First-principles data

When defect chalcopyrite CdGa₂Te₄ is calculated with HSE06+D3, the total magnetic moment per atom is 0.00 μB per atom.
We ran r2SCAN+U on Li3Ni4SbO8 (space group C2/m) and found that its lowest formation energy of an A_B + B_A antisite defect pair is -0.08 eV.
When Ba₈Ta₇WO₁₆N₈ (space group P4mm, No. 99) is calculated with r²SCAN, the total magnetic moment per atom is 0.00 μB per atom.
We ran GGA-PBEsol on Pd₄₈BP₁₅ (space group Cm, No. 8) and found that its formation energy per atom is -0.53 eV per atom.
When a neutral O vacancy in Dy2Be2GeO7 (space group P-421m) is calculated with r²SCAN (remark: 4f moments left out), the vacancy-induced Δμ_tot is 0.00 μB.
When the (111) surface plane of Li₂Pt₃B (space group P4₃32, No. 212) (slab: large) is calculated with RPBE, the DFT-RPBE adsorption energy E_ads of H is -0.96 eV, the DFT-RPBE adsorption energy E_ads of S is -2.118 eV and the hydrogen adsorption energy minus sulfur adsorption energy calculated with the RPBE functional is 1.16 eV.
When Cs3Bi2Cl6F3 (space group P-3m1) is calculated with HSE, the theoretical minimum direct energy gap is 4.48 eV, the theoretical band gap with SOC is 3.49 eV, the mass density is 4.20 g cm⁻³ and the decomposition energy (negative if stable) is 36 meV per atom.
When Zn2AlO2N (space group Cmc21) is calculated with r2SCAN+rVV10, the formation energy per atom is -1.73 eV per atom.
When MgAl₂GeN₄ (space group I4̄2m, No. 121) is calculated with r²SCAN, the formation energy per atom is -1.15 eV per atom.
When the (111) surface plane of Er₂Ni₂₁B₆ (space group Fm3̄m, No. 225) is calculated with r²SCAN, the surface energy σ is 2.17 J/m^2.
When BiInSe (space group Pnma) is calculated with r2SCAN+rVV10, the shear modulus μ is 17 GPa and the modulus of elasticity in tension is 42 GPa.
We ran r2SCAN+rVV10 on o-CsCu₅S₃ and found that its bulk modulus is 47 GPa.
We ran r²SCAN on TiPd3In (space group C2/c) and found that its volume per atom is 15.9 Å³/atom.
When Heusler ScCu₂Ga (space group Fm3̄m, No. 225) is calculated with r²SCAN, the formation energy per atom is -0.40 eV per atom.
When Li₃Al₂VO₆ (space group C2/m, No. 12) is calculated with r²SCAN, the bulk modulus is 148 GPa.
We ran HSE on AgMnF₄ (space group P2₁/c, No. 14) (remark: relaxed again to a c axis 9% longer than its try's) and found that its K_HSE06 is 46 GPa, its modulus of rigidity from HSE06 is 17 GPa and its HSE06 Young's modulus is 44 GPa.
When an interstitial magnesium atom in Sr₉Sn₃O₂ (space group P3̄m1, No. 164) is calculated with the study of a defect (r2SCAN, against HSE06's band edges), the mid-gap defect formation energy in the most favourable chemical-potential limit is 2.20 eV and the midgap interstitial formation energy E_form relative to the elemental phase is 2.03 eV.
When the (10-11) surface of Ba3Au2 (space group R-3) is calculated with r²SCAN, the surface energy σ is 0.38 J/m^2.
When the (110) surface plane of LaIrSi-type BaPtAs is calculated with r²SCAN, the E_vac − E_F is 2.00 eV.
We ran r²SCAN on LiSr₄B₃N₆ (space group Im3̄m, No. 229) and found that its high-frequency dielectric constant ε_∞ (r2SCAN) is 3.88.
When the (221) surface of Ag2CdSiTe3S (space group Cm) is calculated with r²SCAN, the surface energy σ is 0.29 J/m^2.
We ran HSE on Ga4GeSb2Te (space group I-42m) and found that its theoretical minimum direct energy gap is 0.91 eV and its theoretical band gap with SOC is 0.69 eV.
When K₅Se₃ (space group I4/m, No. 87) is calculated with r2SCAN+rVV10, the theoretical VBM–CBM gap is 0.85 eV.
We ran r²SCAN on Ni₂Pb (space group P6₃/mmc, No. 194) and found that its total magnetic moment per atom is 0.00 μB per atom.
We ran r²SCAN on LaRu₃B₂ (space group P6/mmm, No. 191) and found that its shear modulus μ is 103 GPa and its modulus of elasticity in tension is 267 GPa.
We ran r2SCAN+rVV10 on Mg₄Pt₂GaSi (space group P6̄m2, No. 187) and found that its mass density is 7.09 g cm⁻³, its decomposition energy (negative if stable) is -11 meV per atom, its E_coh per atom is 4.10 eV per atom and its total density of states (TDOS) at E_F is 0.15 per eV per atom.
Experiment gives GaN (P63mc) a band gap of 3.5 eV (wurtzite, 300 K) and a density of 6.07 g/cm³ (hexagonal). When wurtzite GaN is calculated with HSE, the theoretical minimum direct energy gap is 3.21 eV and the mass density is 6.11 g cm⁻³.
When Mg2Sn (Fm-3m) is measured, the density is 3.53 g/cm³ (298 K). We ran r²SCAN on cubic Mg₂Sn and found that its mass density is 3.60 g cm⁻³, its decomposition energy (negative if stable) is -65 meV per atom and its E_coh per atom is 2.49 eV per atom.
When Mg₈HgCd₂₃Se₃₂ (space group P4̄2m, No. 111) is calculated with HSEsol, the theoretical VBM–CBM gap is 1.87 eV.
We ran HSE on Sc₄Al₂O₉ (space group P2₁/c, No. 14) and found that its theoretical VBM–CBM gap is 6.23 eV.
We ran HSE on Mn2CrO5 (space group P-1) and found that its maximum local magnetic moment is 3.22 μB and its net magnetization is 0.59 T.
When the (101̄4) surface plane of KCd₄As₃ (space group R3̄m, No. 166) is calculated with the study of adsorption in HSE06+D4 (starting from r2SCAN's structures), the adsorption energy E_ads of CO calculated using HSE06 with the D4 dispersion correction is -0.20 eV.